Calculated properties

When initially bare β-Si3N4(10-10), after adsorbing 2.3 HF per nm² (1.32 nm² cell) is calculated with r2SCAN+rVV10 (remark: a rebuilt layer, which a real surface needn't reach), the average Bader charge on added H atoms coordinated to 1 N is 0.44 e and the mean H-N bond length for added H bonded to 1 N is 1.015 Å. We ran r2SCAN+rVV10 on initially clean Cu(111) after adsorption of 1.5 H atoms per nm² (0.66 nm² cell) and found that its ⟨Q<sub>Bader</sub>⟩ for added H bound to 3 Cu at an fcc site is -0.30 e and its mean bond length d_H–Cu of an fcc-site H adatom bonded to 3 Cu is 1.728 Å. We ran r2SCAN+rVV10 on initially clean Al(111) after adsorption of 7.3 F atoms per nm² (0.83 nm² cell) (remark: a rebuilt layer, which a real surface needn't reach) and found that its mean net Bader charge on added F coordinated to 2 Al and lying more than 0.6 Å below at least one of them is -0.96 e and its average F-Al bond length for added F bonded to 2 Al (at least one of them more than 0.6 Å above the F) is 1.863 Å. When a rutile-type TiO<sub>2</sub>(110) slab with 1.7 HCl per nm² adsorbed on its originally bare surface (1.15 nm² cell) is calculated with r2SCAN+rVV10 (remark: sensitive to the slab's thickness), the average Bader charge on added Cl atoms coordinated to 1 Ti is -0.58 e and the mean Cl-Ti bond length for added Cl bonded to 1 Ti is 2.271 Å. We ran r2SCAN+rVV10 on Cl/O/Mo(110) (10.7 Cl nm⁻² adsorbed after ½ ML O in threefold hollows with 2×1 order) (1.12 nm² cell) (remark: a rebuilt layer, which a real surface needn't reach) and found that its average Bader charge on added Cl atoms coordinated to 3 Mo is -0.53 e and its mean Cl-Mo bond length for added Cl bonded to 3 Mo is 2.500 Å. When AlN(10-10), with one NH2 on each top Al and one H on each top N, after adsorbing 6.5 HF per nm² (0.93 nm² cell) is calculated with r2SCAN+rVV10, the average Bader charge on added F atoms coordinated to 1 Al is -0.89 e and the mean F-Al bond length for added F bonded to 1 Al is 1.685 Å. We ran r2SCAN+rVV10 on initially bare monoclinic HfO2(-111), after adsorbing 10.7 HF per nm² (1.31 nm² cell) (remark: a rebuilt layer, which a real surface needn't reach) and found that its average Bader charge on added F atoms coordinated to 1 Hf is -0.75 e and its mean F-Hf bond length for added F bonded to 1 Hf is 1.995 Å. We ran r2SCAN+rVV10 on HCl-covered GaN(10-10) (1.0 HCl/nm², initially bare) (0.99 nm² cell) and found that its average Bader charge on added Cl atoms coordinated to 1 Ga is -0.64 e and its mean Cl-Ga bond length for added Cl bonded to 1 Ga is 2.167 Å. When α-Al<sub>2</sub>O<sub>3</sub>(0001) bearing 15.3 bridging OH groups per nm², after uptake of 0.7 HF per nm² (1.37 nm² cell) is calculated with r2SCAN+rVV10 (remark: a rebuilt layer, which a real surface needn't reach), the average Bader charge on added H atoms coordinated to 1 O is 0.57 e and the mean H-O bond length for added H bonded to 1 O is 0.958 Å. We ran r2SCAN+rVV10 on HCl-treated amorphous InGaZnO<sub>4</sub> (bare before treatment, 12.0 HCl/nm² adsorbed) (1.16 nm² cell) (remark: a rebuilt layer, which a real surface needn't reach; one patch of a glass that a learned potential made) and found that its average Bader charge on added Cl atoms coordinated to 1 In is -0.60 e and its mean Cl-In bond length for added Cl bonded to 1 In is 2.360 Å. When the hydroxylated (111) surface of bixbyite In<sub>2</sub>O<sub>3</sub> with 3.4 bridging OH groups per nm², following adsorption of 2.3 HCl per nm² (1.78 nm² cell) is calculated with r2SCAN+rVV10 (remark: a rebuilt layer, which a real surface needn't reach), the average Bader charge on added H atoms coordinated to 1 O is 0.61 e and the mean H-O bond length for added H bonded to 1 O is 0.984 Å. When initially bare wurtzite ZnO(10-10) with 4.5 × 10¹⁴ O cm⁻² each replaced by 2 F (1.34 nm² cell) is calculated with r2SCAN+rVV10, the average Bader charge on added F atoms coordinated to 3 Zn is -0.78 e and the mean F-Zn bond length for added F bonded to 3 Zn is 2.046 Å. We ran r2SCAN+rVV10 on O adsorbed on clean cubic TaN(100), coverage 15.6 nm⁻² (0.77 nm² cell) (remark: a rebuilt layer, which a real surface needn't reach; r2SCAN+rVV10's magnetism here may be an artefact; the slab may be too thin; the starting surface has a lower form) and found that its average Bader charge on added O atoms coordinated to 3 Ta is -1.19 e and its mean O-Ta bond length for added O bonded to 3 Ta is 2.053 Å. When initially clean Ir(111) after adsorption of 15.7 Br atoms per nm² (0.76 nm² cell) is calculated with r2SCAN+rVV10 (remark: a rebuilt layer, which a real surface needn't reach), the average Bader charge on added Br atoms coordinated to 1 Ir is -0.26 e and the mean Br-Ir bond length for added Br bonded to 1 Ir is 2.438 Å. We ran r2SCAN+rVV10 on the H-terminated Si(110) surface, one H atop each top Si atom, after Cl substitution of 0.8 H nm⁻² (1.25 nm² cell) and found that its average Bader charge on added Cl atoms coordinated to 1 Si is -0.78 e and its mean Cl-Si bond length for added Cl bonded to 1 Si is 2.092 Å. We ran r2SCAN+rVV10 on F-covered diamond(100) at 7.9 F atoms/nm², starting from the clean (2×1) symmetric-dimer surface (1.01 nm² cell) (remark: r2SCAN+rVV10's magnetism here may be an artefact) and found that its average Bader charge on added F atoms coordinated to 1 C is -0.66 e and its mean F-C bond length for added F bonded to 1 C is 1.359 Å. We ran r2SCAN+rVV10 on HCl-covered InP(110) (2.0 HCl/nm², initially bare) (1.47 nm² cell) and found that its average Bader charge on added H atoms coordinated to 1 P is -0.45 e and its mean H-P bond length for added H bonded to 1 P is 1.415 Å. When initially clean Ni(100) after adsorption of 12.5 N atoms per nm² (0.96 nm² cell) is calculated with r2SCAN+rVV10 (remark: a lower structure may exist; a rebuilt layer, which a real surface needn't reach; its electronic state is in doubt; the slab may be too thin), the average Bader charge on added N atoms coordinated to 5 Ni is -1.12 e and the mean N-Ni bond length for added N bonded to 5 Ni is 1.815 Å. We ran r2SCAN+rVV10 on 1L MoS<sub>2</sub>, adsorbed oxygen at an areal density of 11.5 atoms/nm² (1.40 nm² cell) (remark: a rebuilt layer, which a real surface needn't reach) and found that its average Bader charge on added O atoms coordinated to 1 S is -1.30 e and its mean O-S bond length for added O bonded to 1 S is 1.432 Å. When germanium (100) surface, initially bare with p(2×2) buckled dimers, after adsorption of 3.1 × 10¹⁴ HF molecules/cm² (1.28 nm² cell) is calculated with r2SCAN+rVV10, the average Bader charge on added H atoms coordinated to 1 Ge is -0.26 e and the mean H-Ge bond length for added H bonded to 1 Ge is 1.530 Å. We ran r2SCAN+rVV10 on initially bare NiSi(010), in the setting Pnma, whose b is the shortest axis, after adsorbing 3.5 F per nm² (1.13 nm² cell) (remark: the starting surface has a lower form) and found that its average Bader charge on added F atoms coordinated to 1 Si is -0.87 e and its mean F-Si bond length for added F bonded to 1 Si is 1.599 Å. We ran r2SCAN+rVV10 on initially clean monoclinic ZrO<sub>2</sub>(-111) with 3.0 HBr per nm² adsorbed (1.33 nm² cell) (remark: a rebuilt layer, which a real surface needn't reach) and found that its average Bader charge on added Br atoms coordinated to 1 Zr is -0.69 e and its mean Br-Zr bond length for added Br bonded to 1 Zr is 2.760 Å. When initially bare RuAl(110), after adsorbing 16.0 Cl per nm² (1.00 nm² cell) is calculated with r2SCAN+rVV10 (remark: a rebuilt layer, which a real surface needn't reach; r2SCAN+rVV10's magnetism here may be an artefact), the average Bader charge on added Cl atoms coordinated to 1 Al is -0.81 e and the mean Cl-Al bond length for added Cl bonded to 1 Al is 2.099 Å. When initially clean Ag(111) after adsorption of 4.6 I atoms per nm² (0.86 nm² cell) is calculated with r2SCAN+rVV10, the ⟨Q<sub>Bader</sub>⟩ for added I bound to 3 Ag at an fcc site is -0.30 e and the mean bond length d_I–Ag of an fcc-site I adatom bonded to 3 Ag is 2.879 Å.